DFT results

Pb2InCu (space group Cmcm) by DFT (r2SCAN) => magnetic moment per atom 0.00 μ_B/atom
TiHfCN (space group P4/nmm) by DFT (r2SCAN) => magnetic moment per atom 0.00 μ_B/atom